Simulation summary

Formula; Symmetry; System; Method; Remark; Cell volume per atom [Å³ per atom]
Li2PtH4; I4/mmm; -; GGA-PBE; -; 10
B4NP2As; Amm2; P = 8 GPa; GGA-PBEsol; -; 10
Hf2TiVO8; C2/m; -1.6% biaxial strain in the (001) plane; GGA-PBEsol; -; 11
Pt2Fe3; Immm; -; MACE-MPA-0 (machine-learned potential); -; 14
NbMo2N3; P-3m1; -; PET-MAD-S 1.6 (machine-learned potential); -; 10
Ga4N2PAs; I-42m; (110) plane strained biaxially by +2%; GGA-PBEsol; -; 16
Pd2Ir2GeSi; P-6m2; -; MACE-MPA-0 (machine-learned potential); -; 14
ZrNbCN; R3m; under uniaxial strain of +3% in the [11-20] direction; GGA-PBEsol; -; 12
YScIn2N4; Cm; -; LDA; -; 12
Pb3Si5; Pmm2; (001) plane strained biaxially by -1%; PET-OMat-S (machine-learned potential); doubtful: it relaxed to a cell whose proportions differ from the given one's by over 8%; 27
YTaCu2Si4; P4mm; -; PET-MAD-S 1.6 (machine-learned potential); -; 16
PbSi2C2Sn; P3m1; (0001) plane strained biaxially by +0.75%; rev-vdW-DF2; -; 17
CoPd3Si4; Pm; -; GGA-PBE; -; 14
CsKH6SnO6; R3; (0001) plane strained biaxially by +2%; MACE-MPA-0 (machine-learned potential); -; 13
Mg2Hg3Se5; Imm2; -; RPBE; -; 30
Y2ScInN4; R3m; (0001) plane strained biaxially by -1.5%; PET-OMat-S (machine-learned potential); -; 13